Computed values

At the DFT (PBEsol) level, InAu2Lu [Fm-3m, no. 225] shows a phonon-limited resistivity at 300 K of 16.8 μΩ cm.
At the GAM level, SnGaZn2Ba [Fmm2, no. 42] shows a density of states within about 0.4 eV of the Fermi level of 0.360 states/eV per atom.
At the r2SCAN meta-GGA level, SnPbS2 [R-3m, no. 166] (+1.5% isotropic strain within the (0001) plane) shows an energy relative to the unstrained cell of 2.853 meV/atom and a mean in-plane stress, positive in tension of 1.214 GPa.
In the lab, MgF2 (P42/mnm) shows a shear modulus of 53.9 GPa, a Young's modulus of 138 GPa (298 K) and a Poisson's ratio of 0.269. In the lab, MgF2 (rutile, P42/mnm) shows a longitudinal speed of sound of 7.41 km/s (polycrystal, 298 K, ultrasonic pulse). According to r2SCAN meta-GGA, MgF2 [Pa-3] has a shear modulus (Hill average) of 65.59 GPa, a Young's modulus (Hill average) of 166.5 GPa, an energy relative to the rutile structure of 58.65 meV/atom, a Poisson's ratio (Hill average) of 0.269 and a longitudinal speed of sound in a polycrystal of 7.725 km/s.
According to HSE06 hybrid DFT, SrS2 [Immm, no. 71] (lattice fixed to that of BaS2) (remark: doubtful: two programs disagree under PBEsol) has a lowest optical phonon at the zone centre (negative if imaginary) of 82.33 cm⁻¹.
According to r2SCAN meta-GGA, InGa4As2P3 [R3m] (remark: without LO-TO splitting) has a highest zone-center phonon frequency of 378 cm-1.
At the DFT (PBEsol) level, Pb3S2Cl2 [C2/m, no. 12] shows a formation energy of -0.81 eV/atom.
According to PET-OMAD-S (machine-learned potential), HgAg2GeS4 [I-42m, no. 121] (-3% isotropic strain within the (001) plane) has a volume of 22.0 Å³/atom.